Simulation summary

r2SCAN+rVV10 predicts that the reaction O-AlMe2* + AcOH → O-AlMe(OAc)* + CH4 (co-reactant's ligand exchange; following O-H* + AlMe3 → O-AlMe2* + CH4; the grafted Al is bonded to one O and one OH of the surface) on α-cristobalite SiO2(101) with 4.9 single silanols per nm² (1.63 nm² cell) (remark: includes a rearrangement of the surface) has a zero-point correction to the adsorption energy before reaction of 0.02 eV.